Ta2NbNi intermetallic in No. 123; PBEsol; bulk modulus: 206 GPa
ScTa3Nb4 intermetallic in No. 123; PET-OMat-S (machine-learned potential); bulk modulus: 144 GPa
YInP2O8 in No. 119; PET-OMAD-S (machine-learned potential); bulk modulus: 141 GPa
RbIn4I5 (rubidium indium iodide) in No. 87; PBEsol; bulk modulus: 16 GPa
NbWSe3Te in No. 156; rVV10; bulk modulus: 45 GPa
HfMoCo4 intermetallic in No. 216; SevenNet-l3i5 (machine-learned potential); bulk modulus: 231 GPa
CsCl-type MgO; AFQMC; bulk modulus: 166 GPa; vs experiment: MgO (Fm-3m): bulk modulus = 163 GPa (300 K, adiabatic)
ScLiGaAl intermetallic in No. 47; PBEsol; bulk modulus: 68 GPa
Sc2GeTe in No. 160; PBEsol; bulk modulus: 73 GPa
ZrPdSn intermetallic in No. 216; PBEsol; bulk modulus: 133 GPa
FrK3F4 in Cmmm; PBEsol; bulk modulus: 29 GPa
BaEu4Sc intermetallic in No. 123; PET-OMat-S (machine-learned potential); bulk modulus: 14 GPa
ordered MgSe0.25Te0.75 in No. 65; PBEsol; bulk modulus: 53 GPa
Al7As5Sb2 in No. 160; PET-OMat-S (machine-learned potential); bulk modulus: 60 GPa
Ti2CuAl5 intermetallic in No. 123; EAM (force field); bulk modulus: 63 GPa
TiCuAl2 intermetallic in No. 225; PBEsol; bulk modulus: 114 GPa